DFT results

Q: What does DLPNO-CCSD(T)/CBS//B3LYP-D4 plus ωB97M-V/SMD solvation give for the aqueous cleavage of the Si-C bond of Si(OSiH3)3-CH3 (a cluster model of a low-k organosilicate) by water (3 further explicit waters, in pure water, associative path) (remark: this method missed its lab check; the change with temperature is unreliable)?
A: The log10 of the Eyring rate per bond in s⁻¹ (80 °C, in pure water) is -21.5 and the log10 of the Eyring rate per bond in s⁻¹ (160 °C, in pure water) is -17.0.

Task: estimate the DD-r2SCAN result for the bismuth-hydrogen pair (Bi(Si)–H(i)) in Si (lowest-energy configuration for each charge state).
Answer: relaxation volume (charge 0) 16.9 Å³, slope of the formation energy with tensile biaxial strain in the (001) plane (charge 0) -132 meV/%, slope of the formation energy with tensile strain under uniaxial stress along [110] (charge 0, minimum over orientations) -69 meV/% and slope of the formation energy with tensile strain under uniaxial stress along [110] (charge 0, maximum over orientations) -55 meV/%

Q: What does PBE0-D3(BJ) on r2SCAN+rVV10 geometries give for the reaction La-O + H2O → La-OH + H-O of one molecule with one La-O bond in amorphous La2Si2O7 (at one 2.51 Å bond picked as typical, with the attacked La bonded to 7 O, and the leaving O to 1 Si and 2 La at angles of 97° and 136° to the bond) (remark: the same calculation in r2SCAN+rVV10 missed its lab check on reaction energies; a learned potential made the glass; other bonds change too; the search is unsure in glasses with a metal)?
A: The reaction energy (from the free gas and the empty glass, negative if favourable) is 0.13 eV.

Task: estimate the r2SCAN+rVV10//rev-vdW-DF2 result for the reaction AlH3(N(CH3)3)* → AlH2(N(CH3)3)* + H* on Al/Ni-terminated NiAl(110) precovered with 1.8 (Cp) per nm² (supercell area of 1.64 nm²) (remark: the same calculation in rev-vdW-DF2 missed its lab check on clean surfaces' barriers).
Answer: activation barrier from the adsorbed reactant 0.23 eV and energy of the transition state relative to the gas-phase reactant -1.98 eV

Q: What does ωB97M-V//ωB97X-D3(BJ) give for gaseous Ga(iPr) (name: isopropylgallium)?
A: The ground-state spin multiplicity is 1.

Task: estimate the r2SCAN + Landauer transport result for Zn at the Σ7 (21-30)[0001] symmetric tilt grain boundary in hcp Ru (on Ru sites, solute coverage 1.64 atoms/nm²) (remark: this method missed its lab check on pure metals' clean boundaries; may not be converged).
Answer: specific resistance added to the clean boundary's 0.137 fΩ m², specific resistance 0.712 fΩ m², mean electron reflection probability 51.1 % and Landauer conductance per area 0.7172 ×10¹⁵ S/m²

Task: estimate the one-shot HSE06 on r2SCAN+rVV10 orbitals and geometries result for a vacuum-separated HfO2 (112) slab containing 8 cation planes and constructed from the tetragonal structure (space group P42/nmc) (top and bottom surfaces each with 2 H2O added per 36 Å², Miller indices of the 3.6 × 3.6 × 5.2 Å cell) (remark: this method missed its lab check; it may have no barrier to the lower form; sensitive to the arrangement of H; only metastable; the k-mesh can miss a band edge).
Answer: ionisation energy (from the bulk band edge, mean of both faces) 7.21 eV

Q: What does r2SCAN+rVV10 give for the reaction Si-O + HF → Si-F + H-O of one molecule with one Si-O bond in low-k organosilicate glass (SiCOH) with a 2:3 CH3:Si ratio (Si27C18O45H54 supercell) (representative site, bond length 1.63 Å, first shell of attacked Si: 3 O + 1 C, first shell of leaving O: 2 Si at 145° to the bond, transition-state value) (remark: the glass is a bond-switching model)?
A: The imaginary wavenumber with the rest of the glass held still is 161 cm-1, the distance from the attacked Si to the leaving O is 1.83 Å, the distance from the attacked Si to the molecule's F is 1.97 Å, the distance from the molecule's F to the transferred H is 1.36 Å and the distance from the leaving O to the transferred H is 1.06 Å.

Q: What does r2SCAN+rVV10 give for an inhibitor layer of ethanol (bound by EtOH + OH* → C2H5O* + H2O) on hydroxylated m-ZrO2(-111), bridging OH coverage 4.5 nm⁻² (1.33 nm² surface unit cell, packing density 0.8 molecules/nm²)?
A: The fraction of the surface covered by the molecules' van der Waals spheres is 0.13, the diameter of the widest opening is 9.6 Å and the mean height of the molecules' top atoms above the surface is 2.8 Å.

Task: estimate the ωB97X-D3(BJ) result for an intermediate minimum on the potential energy surface for the gas-phase ligand exchange RhCl(PF3)2 + SiH2Cl2 → RhH(PF3)2 + SiHCl3 (spin singlet, Rh-Cl retained and Rh-H formed, other reacting bonds absent).
Answer: entropy at 298 K and 1 bar relative to the separated reactants -173.0 J/(mol K), Rh-Si distance (additional bond between the two reactants) 2.25 Å, Rh-Si Mayer bond order (additional bond between the two reactants) 0.96 and total Hirshfeld charge on the first reactant's atoms 0.09 e

Q: What does r2SCAN+rVV10//PBE0-D3(BJ) give for the gas-phase reaction WOCl2 → WCl2 + O (remark: not checked against measurements; a ground state's spin is unsure)?
A: The reaction enthalpy at 298 K is 750.4 kJ/mol.

Q: What does PBE0-D3(BJ)/SMD//B3LYP-D4 give for Si–Si bond cleavage by water in the Si cluster model SiH2(OH)-Si(OH)3 in the aqueous phase (3 additional explicit water molecules, pure water, associative mechanism) (remark: this method missed its lab check; the change with temperature is unreliable)?
A: The log10 of the Eyring rate per bond in s⁻¹ (80 °C, in pure water) is -5.0 and the log10 of the Eyring rate per bond in s⁻¹ (160 °C, in pure water) is -3.5.

Task: estimate the HSE06-D3(BJ)//r2SCAN+rVV10 result for the reaction In-O-H* + Hf(NMe2)4 → In-O-Hf(NMe2)3* + HNMe2 (next cycle's ligand exchange; following O-H* + InMe3 → O-InMe2* + CH4 and then O-InMe2* + H2O → O-InMe(OH)* + CH4 and then O-InMe(OH)* + H2O → O-In(OH)2* + CH4; the grafted In is bonded to one O and one OH of the surface) on α-cristobalite SiO2(101) with 4.9 single Si-OH groups per nm² (1.63 nm² supercell) (remark: not checked against measurements).
Answer: adsorption energy before reaction (negative if bound) -2.21 eV, reaction energy (from the separated reactants to the separated products) -1.41 eV, reaction energy (from the separated reactants to the separated products, at the best site found) -1.72 eV, reaction energy (from the separated reactants to the adsorbed products, before desorption) -2.82 eV and desorption energy of the gaseous product 1.41 eV

Q: What does hybrid DFT (HSE06) give for P on Si's site with added H near the interface of HfO2/SiO2 on Si0.75Ge0.25(001) strained to Si (depth 3.1 Å in Si0.75Ge0.25 from interface 1, upper Si0.75Ge0.25(001)/SiO2 interface) (remark: one site in one model; the passivant doesn't stay bonded at the defect)?
A: The net spin moment (charge state 0) is 0.00 μB.

Q: What does HSE06 on r2SCAN geometries give for a Ga atom (bonded to 5 O at 1.91 to 2.07 Å) in amorphous In-Ga oxide (In:Ga = 1:5) (defect-free, quenched sample 1) (remark: such values missed their lab check; a learned potential made the glass)?
A: The quadrupole coupling C_Q of ⁷¹Ga is 15.8 MHz.

Q: What does r2SCAN-D4//ωB97X-D3(BJ) give for gaseous Mo(C6H6)(CO)⁺ (doublet, cation of: (benzene)(carbonyl)molybdenum)?
A: The electronic energy of the quartet relative to the doublet is 0.47 eV.